Simulation summary

formula  symmetry  case  theory  remark  n  n_max − n_min  observed
rock-salt BaS  Fm-3m  on the r2SCAN+rVV10 structure  r²SCAN with spin-orbit coupling, by independent particles and with the shift to HSE06's gap, at long wavelengths  -  2.09  0.000  refractive index = 2.155 (B1, rock salt, at 589 nm)
thulium orthoferrite  Pnma  -  HSE06+D3  of the electrons alone, at long wavelengths  2.22  0.0590  -
lithium triniobate  P2_1/c  -  r²SCAN+D3  of the electrons alone, at long wavelengths  2.28  0.102  -
cubic strontium dichloride  -  on the r2SCAN+rVV10 structure  r²SCAN+rVV10 with independent particles and G0W0's gap, at long wavelengths  -  1.62  0.000  refractive index = 1.65 (at 589 nm)
chrysoberyl (beryllium aluminium oxide)  -  -  HSEsol  of the electrons alone, at long wavelengths  1.72  0.00494  refractive index = 1.748 (chrysoberyl, natural mineral), size of the birefringence = 0.009 (chrysoberyl, single crystal, natural gem)
magnesium aluminium oxide spinel  Fd-3m  -  DFT (PBEsol)  of the electrons alone, at long wavelengths  1.77  0.000  refractive index = 1.72 (mean index)
spinel zinc chromite  -  on the r2SCAN+U structure  r²SCAN+U with independent particles and HSE06's gap, at 589 nm  -  2.11  0.00611  -
B1 silver monochloride  -  on the r2SCAN structure  HSE06 hybrid DFT  on the structure from r²SCAN, of the electrons alone, at long wavelengths  2.05  0.000  refractive index = 2.096 (chlorargyrite, at 486 nm)